According to SevenNet-0 (machine-learned potential), TiAl4O8 (C2/m, #12) has a formation energy from the elements of -3.0 eV per atom.

According to PBEsol, KNaYScS4 (P2/m) has a calculated bandgap of 1.8 eV.

According to revTPSS, Nb2TaZr (Fm-3m, #225) has a formation energy from the elements of 0.1 eV per atom.

At the PBEsol level, MoLi2NaF6 (R-3, #148) (uniaxial strain ε = +3% along [0001]) shows a mean atomic volume of 12 Å^3/atom.